Computed values

Task: estimate the ωB97M-V//r²SCAN+rVV10 result for the reaction C5H13O2Si* + H* → C3H8 + C2H6O2Si* at a full inhibitor layer of trimethoxy(propyl)silane (bound by Si(nPr)(OMe)3 + H* → SiC5H13O2* + CH4O; 2.8 per nm²) on amorphous SiO₂ with 4.1 OH/nm² (1.45 nm² supercell) (remark: r2SCAN+rVV10 missed its lab check on layers' densities and losses; a higher saddle may lie on the way; one patch of a glass that a learned potential made; the slab has a lower form).
Answer: activation energy 2.79 eV